With r2SCAN, we obtain for Sr2Bi intermetallic in I4/mmm, No. 139 (element: F) a calculated band gap once filled with F of 1.27 eV.

Calculations on monazite-type CaSO4 in P21/c with r2SCAN yield a calculated least direct gap of 7.17 eV.